Crystal & Case & Theory & Remark & Result \\
\hline
MoOCl3(ads) → MoOCl2(ads) + Cl(ads) on Mo(110) at a CH3 precoverage of 7.1 nm⁻² & cell cross-section 1.12 nm^2 & harmonic transition-state theory on r²SCAN+rVV10//rev-vdW-DF2 & the same calculation in rev-vdW-DF2 missed its lab check on clean surfaces' barriers; the barrier may be too high, as the path starts above the reactants' lowest state; the saddle has no imaginary mode on a rigid slab; the layer rearranges into a higher form than its reference, and a lower one may exist; an earlier saddle may be higher; may be too fast, as any rise to the separated fragments isn't counted & log10 of the probability of reaction per impinging gas molecule at 300 °C, provided the layer does not block it 0.0 \\
the reaction CH3CH2OH* → CH3CHOH* + H* on Ir(111) precovered with 1.9 (MeCp) per nm² & 1.61 nm² cell & harmonic transition-state theory on rev-vdW-DF2 & this method missed its lab check on clean surfaces' barriers; any barrier to entering the layer is left out & log10 of the probability of reaction per impinging gas molecule at 300 °C, provided the layer does not block it -3.2 \\
reaction Sc(Me-amd)3* → Sc(Me-amd)2* + Me-amd* on Al/Sc-terminated Al3Sc(111) precovered with 2.0 Me-amd per nm² & 2.03 nm² cell, Me-amd: N,N'-dimethylacetamidinate & harmonic transition-state theory on rev-vdW-DF2 & this method missed its lab check on clean surfaces' barriers; the layer rearranges into a higher form than its reference, and a lower one may exist; any barrier to entering the layer is left out; may be too fast, as any rise to the separated fragments isn't counted & log10 of the probability of reaction per impinging gas molecule at 300 °C, provided the layer does not block it -12.9 \\
reaction AlH3(N(CH3)3)* → AlH2(N(CH3)3)* + H* on Rh(111) precovered with 1.9 acac per nm² & 1.57 nm² cell, acac: acetylacetonate & harmonic transition-state theory on optB88-vdW//rev-vdW-DF2 & the same calculation in rev-vdW-DF2 missed its lab check on clean surfaces' barriers; may be too fast, as any rise to the separated fragments isn't counted & log10 of the probability of reaction per impinging gas molecule at 300 °C, provided the layer does not block it 0.0 \\
HCl_ad → Cl_ad + H_ad on WSi2(112) (tetragonal, Si termination, preadsorbed F at 12.1 nm⁻²) & cell cross-section 1.24 nm^2 & harmonic transition-state theory on optB88-vdW//rev-vdW-DF2 & the same calculation in rev-vdW-DF2 missed its lab check on clean surfaces' barriers; the layer has a lower arrangement that the search missed; the surface itself rearranges; the layer rearranges into a higher form than its reference, and a lower one may exist; the search may have missed a lower arrangement of the layer; may include a further rebuilding of the surface; the saddle is mainly another motion than the bond's breaking & log10 of the probability of reaction per impinging gas molecule at 300 °C, provided the layer does not block it -6.2 \\
dissociation of adsorbed SiH3CH3 into adsorbed SiH2CH3 and H on the Co-covered, Si-terminated CoSi2(111) surface (5.4 Co nm⁻²) & cell cross-section 1.12 nm^2 & harmonic transition-state theory on r²SCAN+rVV10//rev-vdW-DF2 & the same calculation in rev-vdW-DF2 missed its lab check on clean surfaces' barriers; the saddle has no imaginary mode on a rigid slab; may include the slab's own magnetism & log10 of the reactive sticking coefficient at 300 °C 0.0 \\
CH3CH(CH3)OH(ads) → CH3CH(CH2)OH(ads) + H(ads) on Ru(0001) at a C2H5 precoverage of 4.9 nm⁻² & cell cross-section 1.02 nm^2 & harmonic transition-state theory on optB88-vdW//rev-vdW-DF2 & the same calculation in rev-vdW-DF2 missed its lab check on clean surfaces' barriers; the layer has a lower arrangement that the search missed; the search may have missed a lower arrangement of the layer; any barrier to entering the layer is left out; may be too fast, as any rise to the separated fragments isn't counted & log10 of the probability of reaction per impinging gas molecule at 300 °C, provided the layer does not block it -6.7 \\
cleavage of adsorbed RuCl2(CO)3 to adsorbed RuCl(CO)3 plus adsorbed Cl on Ru/Si-terminated CsCl-type RuSi(110) precovered to 6.2 CH3 per nm² & cell cross-section 0.97 nm^2 & harmonic transition-state theory on r²SCAN+rVV10//rev-vdW-DF2 & the same calculation in rev-vdW-DF2 missed its lab check on clean surfaces' barriers; the barrier may be too high, as the path starts above the reactants' lowest state; the saddle has no imaginary mode on a rigid slab; the surface itself rearranges; the layer rearranges into a higher form than its reference, and a lower one may exist; may be too fast, as any rise to the separated fragments isn't counted & log10 of the probability of reaction per impinging gas molecule at 300 °C, provided the layer does not block it 0.0 \\